{"formula": "KBa2PO", "sg": "P4/mmm", "xc": "DFT-PBEsol", "lowest optical-branch frequency at the BZ center (negative for an imaginary mode) [cm⁻¹]": -49.19}
{"formula": "La2Cs2SSe3", "sg": "No. 156", "xc": "rMS-RPBEl", "heat of formation [eV per atom]": -1.83}
{"formula": "TiHfSe4", "sg": "No. 10", "case": "ε_biax = +2% in the (100) plane", "xc": "r2SCAN+D3(BJ)", "remark": "doubtful", "lowest optical-branch frequency at the BZ center (negative for an imaginary mode) [cm⁻¹]": -41.46}
{"formula": "Sn2CaS3", "sg": "No. 164", "xc": "DFT-PBEsol", "heat of formation [eV per atom]": -1.02}
{"formula": "CrYF6", "sg": "No. 148", "case": "ε_biax = -3% in the (0001) plane", "xc": "DFT-r2SCAN", "lowest optical-branch frequency at the BZ center (negative for an imaginary mode) [cm⁻¹]": 70.54}
{"formula": "CdLiKO2", "sg": "No. 156", "xc": "PET-MAD-S 1.6 (machine-learned potential)", "remark": "without LO-TO splitting", "highest phonon wavenumber at q = 0 (without LO–TO splitting) [cm⁻¹]": 506}
{"formula": "Mg4SiGeO8", "sg": "No. 156", "xc": "HLE17", "calculated electronic band gap [eV]": 4.95}
{"formula": "Te5Se", "sg": "P1", "xc": "DFT-PBEsol", "heat of formation [eV per atom]": 0.00}
{"formula": "FeNb5", "sg": "No. 65", "xc": "MACE-MPA-0 (machine-learned potential)", "heat of formation [eV per atom]": 0.00}
{"formula": "Pd2V2Ta", "sg": "No. 69", "xc": "DFT-PBEsol", "remark": "doubtful: it relaxed to a cell whose proportions differ from the given one's by over 8%", "density of electronic states g(E) within roughly 0.4 eV on either side of the Fermi level [states/eV per atom]": 0.962, "maximum zone-centre phonon frequency ω_max of the modelled cell [cm⁻¹]": 260.7, "energy of mixing ΔE_mix (reference states: Ta3Pd2 and V3Pd2, both in space group I4/mmm) [meV per atom]": 63.78}
{"formula": "AgLiO", "sg": "No. 216", "xc": "MACE-MPA-0+D3(BJ) (machine-learned potential)", "atomic volume [Å³ per atom]": 12.9}
{"formula": "SrTe2", "sg": "No. 15", "xc": "DFT-PBEsol", "atomic volume [Å³ per atom]": 35.1}
{"formula": "HgK2Se", "sg": "No. 225", "xc": "DFT-PBEsol", "c44 [GPa]": 14.67, "ν (Hill average)": 0.254, "longitudinal sound velocity vl (polycrystalline) [km/s]": 2.733, "aggregate shear-wave velocity VS [km/s]": 1.569, "Debye temperature from elastic wave velocities [K]": 167.2}
{"formula": "B4P2AsSb", "sg": "P3m1", "xc": "WC", "calculated direct gap Eg,dir [eV]": 1.319}
{"formula": "Cd3Mg2S5", "sg": "No. 44", "case": "ε_biax = -1% in the (100) plane", "xc": "SevenNet-l3i5+D3(BJ) (machine-learned potential)", "strain-induced change in total energy [meV per atom]": 1.115, "half-trace of the in-plane stress tensor (compression negative) [GPa]": -0.744}
{"formula": "AlB2 (aluminum diboride)", "sg": "No. 191", "xc": "DFT (LDA)", "atomic volume [Å³ per atom]": 8.3}